| crystal | case | theory | distance between I and its nearest neighbor Mo in the 0 charge state [Å] | displacement of I from the lattice site in charge state 0 [Å] | distance between I and its nearest neighbor Mo in the -1 charge state [Å] | displacement of I from the lattice site in charge state -1 [Å] |
|---|---|---|---|---|---|---|
| 2H-molybdenum(IV) selenide | iodine at the selenium position | DD-RSH-CAM | 2.72 | 0.26 | 2.82 | 0.31 |